Computed values

crystal & symmetry & system & method & volume [Å³/atom] \\
\hline
ordered BaZn0.5Cd1.5AlSi & C2, no. 5 & - & HISS+SOC & 23.7 \\
Gd3YO (gadolinium yttrium oxide) & Pm-3m, no. 221 & at a pressure of 0.5 GPa & PET-OMat-S (machine-learned potential) & 24.7 \\
Sc3S2 (scandium sulfide) & R-3m, no. 166 & - & SevenNet-l3i5 (machine-learned potential) & 19.4 \\
MoReS3Te & P3m1, no. 156 & - & r2SCAN+D3(BJ) & 19.1 \\